Simulation summary

r²SCAN+rVV10 run on tetragonal ordered In0.5Al0.5P (100) surface (P41212) finished: valence band maximum below the vacuum level = 5.80 eV
r²SCAN+rVV10 run on orthorhombic CaSr2O3 (010) surface (Fddd) finished: valence band maximum below the vacuum level = 3.88 eV
r2SCAN run on hexagonal TaAlN2 (10-11) surface (P63/mmc) finished: valence band maximum below the vacuum level = 3.91 eV
r²SCAN+rVV10 run on rhombohedral NdKS2 (10-14) surface (R-3m) (remark: 4f levels left out) finished: valence band maximum below the vacuum level = 4.95 eV
r²SCAN+rVV10 run on monoclinic ZnCs4Se4 (001) surface (P21/m) finished: valence band maximum below the vacuum level = 2.50 eV
r2SCAN run on Mg4Zn3O7 (I4/mmm), (110) surface finished: valence band maximum below the vacuum level = 4.75 eV
r²SCAN+rVV10 run on tetragonal TaInZn2N4 (001) surface (I-42m) finished: valence band maximum below the vacuum level = 5.06 eV
r²SCAN+rVV10 run on trigonal Mg2Sr4Sb2S3 (01-13) surface (P-3m1) finished: valence band maximum below the vacuum level = 3.48 eV
r²SCAN+rVV10 run on monoclinic Pb2Te3 (11-1) surface (C2/c) finished: valence band maximum below the vacuum level = 4.47 eV
r2SCAN run on Mg2ZnP2 (I-42d), (110) surface finished: valence band maximum below the vacuum level = 5.16 eV
r2SCAN run on monoclinic K2Ge2SiO7 (001) surface (P21) finished: valence band maximum below the vacuum level = 3.95 eV
r²SCAN+rVV10 run on tetragonal Ba2O (001) surface (P4/nmm) finished: valence band maximum below the vacuum level = 2.19 eV
r²SCAN+rVV10 run on trigonal C17H23 (0001) surface (P-3) finished: valence band maximum below the vacuum level = 3.56 eV
r2SCAN run on orthorhombic Ga3RbO5 (100) surface (Pna21) finished: valence band maximum below the vacuum level = 5.51 eV
r2SCAN run on rhombohedral ordered Cd0.5Zn0.5O (10-14) surface (R-3m) finished: valence band maximum below the vacuum level = 5.07 eV
r2SCAN run on WO3 (R3c), (01-12) surface finished: valence band maximum below the vacuum level = 8.02 eV
r²SCAN+rVV10 run on TlIn3Se4 (I422), (110) surface finished: valence band maximum below the vacuum level = 4.51 eV
r²SCAN+U+rVV10 run on orthorhombic copper(I) phosphate (Cu3PO4) (Pmn21), (110) surface finished: valence band maximum below the vacuum level = 5.26 eV
r²SCAN+rVV10 run on CaAg2SnO4 (C2/c), (001) surface finished: valence band maximum below the vacuum level = 5.27 eV
r2SCAN run on ilmenite sodium bismuthate (0001) surface finished: valence band maximum below the vacuum level = 6.05 eV
r2SCAN run on monoclinic InScSr2O4F2 (11-3) surface (P21/c) finished: valence band maximum below the vacuum level = 5.76 eV
r2SCAN run on orthorhombic Cr3BO6 (101) surface (Pnma) finished: valence band maximum below the vacuum level = 4.89 eV
r2SCAN run on Sr2(O2)(OH)2 (C2/m), (001) surface finished: valence band maximum below the vacuum level = 3.72 eV
r²SCAN+rVV10 run on trigonal La2KAsSe2 (0001) surface (P-3m1) finished: valence band maximum below the vacuum level = 2.08 eV